Computed values

r²SCAN-D4/SMD//B3LYP-D4 predicts that aqueous-phase scission of the molybdenum–oxygen bond in MoO2(OH)-OMoO2OH (a molecular model for MoO3) by NH3 (pathway with the entering group first bound to the metal, at 1 M etchant with 3 more explicit waters) (remark: this method missed its lab check; the vibrations don't confirm a saddle; includes the metal's uptake of water; the metal may hold too few waters; forms with a further bridge, which can be much lower, were left out) has a Gibbs energy of the second transition state relative to the separated reactants (Mo-O breaks, 25 °C) of -2.7 kJ/mol.
r²SCAN ΔSCF gives Si on Ga's site in CuAu-I ordered InGaAs2 (space group P-4m2) (In and Ga in alternate (001) planes (the real alloy is mostly random), charge +1, atom: In with 4 As at 2.62 to 2.66 Å, 4.2 Å from the defect) (remark: such values missed their lab check, which had only other elements; one k-point can split like atoms by about 0.3 eV) a core-level In 3d binding-energy shift (relative to the perfect crystal) of 0.25 eV, an initial-state part of the In 3d shift (relative to the perfect crystal) of 0.26 eV and a final-state (screening) part of the In 3d shift (relative to the perfect crystal) of -0.01 eV.
scalar-relativistic PBE0 gives the isolated neutral Sr–Re diatomic system (state: lowest found, energy reference: free atoms) (remark: not checked against measurements; lacks spin-orbit coupling, which matters here) an interaction energy (1.8 Å apart) of 5.785 eV, an interaction energy (2 Å apart) of 2.030 eV, an interaction energy (2.2 Å apart) of 0.626 eV, an interaction energy (2.4 Å apart) of 0.094 eV and an interaction energy (2.6 Å apart) of 0.006 eV.
TASK on r²SCAN+rVV10 geometries predicts that tetragonal (P4mm) PbTiO3(001) sandwiched between short-circuited Pt(001) electrodes (17 cation planes thick, ending in TiO2, fcc Pt strained to fit the film, abrupt single-domain model, with Hf in place of all the outermost cations at its top interface, at the top electrode) (remark: the same calculation in r2SCAN+rVV10 missed its lab check; includes any change in the interface's bonding) has a change in the electron barrier on polarization switching (pointing away from the electrode minus toward it) of -1.16 eV.
DD-r²SCAN predicts that Ir_i in alpha-quartz silicon dioxide (total magnetization (μB): 0 for q = +3, 1 for q = +2, metastable minimum for q = +2) (remark: an unsure charge correction) has a mass-weighted displacement ΔQ between the charge states (+3/+2) of 7.08 amu^½ Å and a largest displacement of an atom between the charge states (+3/+2) of 0.30 Å.
optB88-vdW//r²SCAN+rVV10 gives the reaction [C4H4N]* + Mo(CO)6 → [C4H4N]Mo(CO)5* + CO at a full inhibitor layer of pyrrole (bound by pyrrole → C4H4N* + ½ H2; 4.6 per nm²) on clean (110) surface of molybdenum (surface cell area 1.54 nm²) (remark: not checked against measurements) a transition-state energy (relative to the separated reactants) of 0.33 eV, an activation barrier (from the adsorbed state) of 1.03 eV, a reaction energy (from the separated reactants to the adsorbed products) of -0.15 eV and a reaction energy (from the separated reactants to the separated products) of -0.12 eV.
scalar-relativistic r²SCAN gives the isolated neutral B–Tl diatomic system (lowest-energy electronic solution found, interaction potential in units of the bare nucleus–nucleus Coulomb energy) (remark: not checked against measurements) a screening function (0.2 Å apart) of 0.221, a screening function (0.25 Å apart) of 0.171, a screening function (0.3 Å apart) of 0.135, a screening function (0.35 Å apart) of 0.107, a screening function (0.4 Å apart) of 0.0861 and a screening function (0.45 Å apart) of 0.0700.
RPBE//rev-vdW-DF2 gives AlH2(CH3)* dissociation to AlH2* + CH3* on RuAl(100)-Al an activation barrier from the adsorbed reactant of 1.25 eV and an energy of the transition state relative to the gas-phase reactant of -0.67 eV.
RPBE on rescaled rev-vdW-DF2 geometries predicts that one S-for-Si substitution 0.6 Å deep in C54-type TiSi2(111) with Si termination (a < b < c setting) (remark: the same calculation in rev-vdW-DF2 missed its lab check on pure metals; the clean surface is partly reconstructed) has a substitution energy (S taken from gaseous H2S minus H2, Si returned to solid Si) of -0.73 eV and a segregation energy (from the like site 4.4 Å deep, negative if this site is favored) of -1.32 eV.
B3LYP-D4/C-PCM predicts that the first transition structure for scission of the Si-N bond of Si(OH)3-N(CH3)2, a molecular model of SiCN, by the F⁻ ion in water (3 further explicit waters, etchant at 1 mol/L, associative path; at this point: Si-F forms) has a Si-N distance (bond to the leaving group) of 1.921 Å, a magnitude of the imaginary frequency of 193 cm-1, a Si-F distance (forming bond) of 2.294 Å and an angle between the forming bond and the bond to the leaving group of 167 degrees.
r2SCAN predicts that an O atom (bonded to 2 In and 2 Zn; 3.65 Å from the defect) at interstitial H (charge +1; as a hydroxyl; nearest metals Zn at 2.5 Å, In at 2.6 Å, Ga at 2.9 Å, Zn at 2.9 Å and Zn at 3.1 Å) in a-InGaZnO4 obtained at a quenching rate of 3 K ps⁻¹ (remark: not checked against measurements; a learned potential made the glass; includes a lasting rearrangement of the glass; without the cell's charged background, about 0.2 eV higher per unit of positive charge; with the core hole its sign may differ) has an initial-state O 1s binding-energy shift (relative to its element's mean in the defect-free film) of 0.43 eV and an initial-state O 1s binding-energy shift (relative to the same atom without the defect) of 0.09 eV.
optB88-vdW//rev-vdW-DF2 predicts that D022 vanadium trialuminide (remark: not checked against measurements) has a harmonic free energy of formation at 200 °C of -0.244 eV/atom, a harmonic free energy of formation at 300 °C of -0.236 eV/atom and a harmonic free energy of formation at 400 °C of -0.228 eV/atom.